* HoTlIn in Cmmm, orthorhombic: r²SCAN density 10.44 g/cm³, energy above competing phases -2 meV/atom, states at Fermi level 0.44 per eV per atom